DFT results

1. an O vacancy with added S near the interface of amorphous SiO2 on amorphous InGaZnO4, 5.6 Å into the amorphous SiO2 from interface 1: r2SCAN (remark: one site in one model; a lower state of another sort isn't counted; not checked against measurements) binding energy (positive if bound) relative to a free S atom (Fermi level at mid-gap of amorphous InGaZnO4) 2.05 eV, binding energy (positive if bound) relative to a free S atom (Fermi level at the CBM of amorphous InGaZnO4) 2.81 eV
2. complex of added sulfur and a trivalent silicon center (back-bonded to three C) near the interface in SiO2-covered polar-face 4H-SiC, 0.8 Å into the 4H-SiC from interface 1, the Si face, (0001), of 4H-SiC against SiO2: r2SCAN (remark: one site in one model; the site was built around H, so may be tight; a lower structure may be missing; the passivant also bonds to other atoms; its rebonding leaves an atom further out short of a bond; not checked against measurements) binding energy (positive if bound) relative to a free S atom (charge 0 before and after) 2.77 eV